r2SCAN with independent particles and HSE06's gap gives NaCl-type CsH an Abbe number of 14.0, a difference in optical absorption threshold between polarizations of 0.00 eV, an ion-clamped dielectric constant within the independent-particle approximation (IPA) of 2.81, a theoretical maximum solar cell efficiency for a film 500 nm thick of 2.4 % and an absorption coefficient at 589 nm of 0.00 per μm.

r2SCAN gives C<sub>3</sub>Cr<sub>4</sub>N (space group #42) an enthalpy of formation of -0.11 eV per atom.

r2SCAN+U gives MgNiP2O7 (space group Cc) an enthalpy of formation of -2.46 eV per atom.

a thermal average over PBEsol's bands (fitted to HSE06's, with spin-orbit coupling) predicts that cubic Th3P4-type N<sub>4</sub>Ti<sub>3</sub> (carriers: holes) has a hole transport effective mass m*<sub>σ</sub> from HSE06 bands of 2.219 mₑ.